Computed values

compound; space group; case; method; result; lab value
AuNaSe; Cmme, No. 67; -; N12; ε_s 8.3; -
vacancy-ordered double perovskite Br₆Rb₂Se; Fm-3m, No. 225; uniaxially strained by -2.4% along [111]; LDA; calculated direct band gap 1.974 eV; -
As₂Mo₂P; Imm2, No. 44; Imm2 atomic arrangement with 30% mixed pairs; optB88-vdW; density of states within about 0.4 eV of the Fermi energy 0.272 states/eV per atom; -
In₅N₂P₂Sb; R3m, No. 160; under an applied pressure of 1 GPa; BEEF-vdW; V/N 23.7 Å³/atom; -
Cu₇S₅SeTe; R3m, No. 160; under an applied pressure of 9 GPa; r2SCAN; calculated band gap E_g 0.00 eV; -
Cl₁₀KLiSn₄; I422, No. 97; -; optB88-vdW; electron band mass 0.62 m₀; -
R-Nb₂O₅; -; -; rVV10; "theoretical density 4.375 g/cm³; mean nearest-neighbor separation 1.876 Å; lattice constant a 13.06 Å; b 3.855 Å; c-axis lattice parameter 4.009 Å; β angle of the conventional unit cell 90.67 degrees"; Nb2O5 (phase not stated): density 4.6 g/cm³ (given as specific gravity)
CdO₇Si₂Zr; C2, No. 5; uniaxially strained by -4.5% along [100], zero transverse strain; LDA; electron band mass 0.57 m₀; -